Computed values

When TlInO2 in R-3m is calculated with PBEsol+D3, the computed smallest direct gap is 0.767 eV.